HfZrO4 (P21), Zr-site Pb (Pb_Zr), ordered alloy
functional: DFT (r2SCAN)
r_min(Pb–O), charge state q = 0: 2.09 Å
off-center distance of the Pb dopant, charge state 0: 0.05 Å